Calculated properties

crystal, symmetry, case, functional, cell volume per atom [Å³/atom]
cubic AlFeO6Y2, Fm-3m, at 20 GPa, PBE, 10